Simulation summary

At the r²SCAN+rVV10 level, a metal–ferroelectric–metal stack (P4mm KNbO3 (001) film, TiC (001) electrodes, short-circuited) (17 cation planes thick, ending in KO, rock-salt TiC strained to fit the film, abrupt single-domain model, planes counted from the interface that the polarization points away from) (remark: not checked against measurements; the electrode is strained by up to 8.1%) shows a mean QTAIM charge of the cations in cation plane 13 of 0.83 e, a mean QTAIM charge of the cations in cation plane 14 of 2.86 e, a mean QTAIM charge of the cations in cation plane 15 of 0.83 e, a mean QTAIM charge of the cations in cation plane 16 of 2.84 e and a mean QTAIM charge of the cations in cation plane 17 of 0.80 e.